With r²SCAN molecular dynamics, we obtain for the recoil ejection of F from the surface of MgO(100) with each replaced O exchanged for 2 F, 5.7 per nm², starting from the bare surface (individual trajectory of fluorine recoiling perpendicularly outward from the very top of the slab, initial kinetic energy 10.26 eV, 3 F–Mg bonds to the surface, 0 K, 1.41 nm² cell) (remark: the fragment may still share charge with the slab where its flight was stopped) a rise of the F (at 42.89 fs) of 3.53 Å and a rise of the F (at 51.71 fs) of 4.03 Å.